silicon (100)-(2×1) with a single hydrogen on each dimer atom, etch step (*Si)2(*SiH)Si(OH) + H2O(g) → (*Si)2Si(OH)2 + *SiH2 (H2O breaking the Si-Si dimer bond), simulation cell with a 1.18 nm² cross-section parallel to the surface by transition-state theory on rev-vdW-DF2//r2SCAN+rVV10 (remark: r2SCAN+rVV10 missed its lab check on barriers) -> lg(r/s⁻¹) per free surface site at 25 °C, starting from the gas at a pressure of 1 Torr -13.1, lg(r/s⁻¹) per free surface site at 250 °C, starting from the gas at a pressure of 1 Torr -6.5, lg(r/s⁻¹) per free surface site at 600 °C, starting from the gas at a pressure of 1 Torr -2.9, log10 of the rate constant (s⁻¹) from the adsorbed state at 25 °C -9.1, log10 of the rate constant (s⁻¹) from the adsorbed state at 250 °C -0.1, log10 of the rate constant (s⁻¹) from the adsorbed state at 600 °C 4.7
hydroxylated α-cristobalite SiO2(101) (4.9 OH/nm², single silanols), etch step (*O)3Si(CF3) + HCl(g) → (*O)3SiCl + CHF3(g) (HCl replacing CF3), computational cell spanning 1.63 nm² in the surface plane by transition-state theory on HSE06-D3(BJ)//r2SCAN+rVV10 with a CCSD(T) cluster correction (remark: r2SCAN+rVV10 missed its lab check on barriers) -> log10 of the rate of passage through the TS in s⁻¹ per free site from the gas-phase reactant at 1 Torr and 25 °C -42.5, log10 of the rate of passage through the TS in s⁻¹ per free site from the gas-phase reactant at 1 Torr and 250 °C -23.0, log10 of the rate of passage through the TS in s⁻¹ per free site from the gas-phase reactant at 1 Torr and 600 °C -12.5, log10 of the rate constant in s⁻¹ for reaction from the adsorbed state at 25 °C -37.0, log10 of the rate constant in s⁻¹ for reaction from the adsorbed state at 250 °C -15.8, log10 of the rate constant in s⁻¹ for reaction from the adsorbed state at 600 °C -4.5
slab of Ge(110) whose top-layer atoms are each capped with one H, etch step (*Ge)(*GeH)2GeH + HBr(g) → (*Ge)(*GeH)GeHBr + *GeH2 (HBr breaking the Ge-Ge chain bond), computational cell spanning 1.36 nm² in the surface plane by transition-state theory on r2SCAN+rVV10 (remark: this method missed its lab check on barriers) -> log10 of the rate of passage through the TS in s⁻¹ per free site from the gas-phase reactant at 1 Torr and 25 °C -22.5, log10 of the rate of passage through the TS in s⁻¹ per free site from the gas-phase reactant at 1 Torr and 250 °C -11.4, log10 of the rate of passage through the TS in s⁻¹ per free site from the gas-phase reactant at 1 Torr and 600 °C -5.4, log10 of the rate constant in s⁻¹ for reaction from the adsorbed state at 25 °C -15.5, log10 of the rate constant in s⁻¹ for reaction from the adsorbed state at 250 °C -3.6
Si0.5Ge0.5(100)-2×1 capped with one H per dimer atom, etch step (*Ge)(*Si)SiF2 + HF(g) → (*Si)SiF3 + *GeH (HF breaking the Si-Ge back bond; once the site has reacted with 1 HF), initial bond lengths of one Si at the site: Si–F 1.60 and 1.60 Å, Si–Si 2.35 Å, Si–Ge 2.38 Å, 1.22 nm² surface cell by transition-state theory on HSE06-D3(BJ)//r2SCAN+rVV10 (remark: r2SCAN+rVV10 missed its lab check on barriers; one random arrangement of the alloy) -> lg(r/s⁻¹) per free surface site at 25 °C, starting from the gas at a pressure of 1 Torr -18.9, lg(r/s⁻¹) per free surface site at 250 °C, starting from the gas at a pressure of 1 Torr -9.6, lg(r/s⁻¹) per free surface site at 600 °C, starting from the gas at a pressure of 1 Torr -4.4, log10 of the rate constant (s⁻¹) from the adsorbed state at 25 °C -11.7